BiSbTe₃ (space group C2/m); optB86b-vdW (remark: doubtful: it includes the strain energy of another functional's geometry); excess enthalpy over a mechanical mixture of P3̄m1 Sb₂Te₃ and P3̄m1 Bi₂Te₃: 1.362 meV atom⁻¹
Bi3SbTe6 (space group Cm); HSE06+D3(BJ) (remark: doubtful: it includes the strain energy of another functional's geometry); excess enthalpy over a mechanical mixture of P3̄m1 Sb₂Te₃ and P3̄m1 Bi₂Te₃: 1.345 meV atom⁻¹